Calculations on the recoil ejection of F from the surface of Si(100)-(2×1) surface with one OH and one H per dimer (all OH on one side of the dimer row) after substitution of F for OH at 1.7 sites/nm² (outward normal impulse on the fluorine atom, bound to 1 surface silicon atom and recessed 0.66 Å from the highest atom, recoil energy 6.878 eV, one trajectory in a 1.18 nm² cell at 0 K) with r2SCAN molecular dynamics yield a magnetization integrated over the atomic spheres of the F at 6.72 fs of 0.00 μB, a magnetization integrated over the atomic spheres of the F at 14.71 fs of 0.00 μB, a magnetization integrated over the atomic spheres of the F at 23.7 fs of 0.00 μB, a magnetization integrated over the atomic spheres of the F at 34.2 fs of 0.40 μB, a magnetization integrated over the atomic spheres of the F at 47.7 fs of 0.47 μB and a magnetization integrated over the atomic spheres of the F at 62.7 fs of 0.50 μB.
Calculations on the recoil ejection of F from the surface of initially bare TiN(100), then modified (N replaced by 3 F: 1.4 per nm²) (single trajectory, topmost F bonded to 1 surface Ti atom and given 6.491 eV of kinetic energy along the outward normal, 0.71 nm² supercell, T = 0 K) with r2SCAN molecular dynamics (remark: the fragment may still share charge with the slab where its flight was stopped) yield a magnetization integrated over the atomic spheres of the F at 6.87 fs of 0.00 μB, a magnetization integrated over the atomic spheres of the F at 14.75 fs of 0.00 μB, a magnetization integrated over the atomic spheres of the F at 22.35 fs of 0.00 μB, a magnetization integrated over the atomic spheres of the F at 32.77 fs of 0.21 μB and a magnetization integrated over the atomic spheres of the F at 44.36 fs of 0.34 μB.
Calculations on the recoil ejection of F from the surface of α-quartz SiO2(0001) with 9.7 geminal silanols per nm², then modified (added HF: 0.7 per nm²) (outward normal impulse on the fluorine atom, bound to 1 surface silicon atom and recessed 2.44 Å from the highest atom, recoil energy 10.22 eV, one trajectory in a 1.44 nm² cell at 0 K) with r2SCAN molecular dynamics yield a magnetization integrated over the atomic spheres of the F at 57.2 fs of 0.43 μB and a magnetization integrated over the atomic spheres of the F at 70.7 fs of 0.43 μB.